DFT results

[hybrid DFT (HSE06)] RbTmW2O8 (P-1): E_form = -2.57 eV per atom
[DFT (r2SCAN)] MnCo5Al6 (Cmmm): E_form = -0.47 eV per atom
[r2SCANh] Sc16Mo7SeO48 (Fmmm): E_form = -2.97 eV per atom
[DFT (r2SCAN)] NbNiAs (Pnma): E_form = -0.59 eV per atom